Computed values

| crystal | symmetry | system | method | remark | result |
|---|---|---|---|---|---|
| Zr2MnCu | Immm | biaxially strained by +1.5% in the (001) plane | GGA-PBEsol | - | D(E) averaged from about 0.4 eV below to about 0.4 eV above EF 0.907 states/eV per atom; strain energy Es 4.093 meV per atom; average in-plane stress (tensile positive) 2.943 GPa |
| K2S3 | Cmc21 | - | HSE | - | calculated energy band gap 2.27 eV |
| VRe2 | Fd-3m | - | PBEsol+SOC | doubtful | D(E) averaged from about 0.2 eV below to about 0.2 eV above EF 1.242 states/eV per atom; largest atomic spin magnetic moment 0.679 Bohr magnetons; largest single-atom μ_orb (magnitude) 0.039 Bohr magnetons |
| ordered MgS0.5Se0.25Te0.25 | P3m1 | biaxially strained by +1% in the (0001) plane | HSE06@PBE | - | calculated energy band gap 2.31 eV |